Simulation summary

When the (011) surface of YScSe3 (Cmcm) is calculated with r2SCAN meta-GGA, the ionization potential (IP) is 6.06 eV. When Li2GeSe3(100) surface (Cmc21) is calculated with r2SCAN meta-GGA, the ionization potential (IP) is 5.86 eV. We ran r2SCAN meta-GGA on the (10-14) surface of CsLaS2 (R-3m) and found that its ionization potential (IP) is 4.53 eV. We ran r²SCAN+rVV10 on Cu2MgSiS4(001) surface (I-42m) and found that its ionization potential (IP) is 5.13 eV. We ran r2SCAN meta-GGA on CaAl2O4(100) surface (Fd-3m) and found that its ionization potential (IP) is 5.41 eV. When the (0001) surface of Cs2PtF6 (P-3m1) is calculated with r²SCAN+rVV10, the ionization potential (IP) is 6.19 eV. When olivine-type NaTmGeO4(010) surface is calculated with r2SCAN meta-GGA (remark: 4f levels left out), the ionization potential (IP) is 6.00 eV. We ran r²SCAN+rVV10 on ordered Mg0.75Zn0.25Te(102) surface (I-42m) and found that its ionization potential (IP) is 5.91 eV.